Calculated properties

crystal  symmetry  system  functional  remark  N↑ − N↓ summed over all Au atoms [electrons]  N↑ − N↓ summed over all F atoms [electrons]  N↑ − N↓ summed over all Si atoms [electrons]
diamond cubic Si  Fd-3m  Au on Si's site next to interstitial F, charge -1, spin 1/2, about Cs symmetry  HSE06 hybrid DFT  sensitive to the k-mesh  0.17  0.01  0.82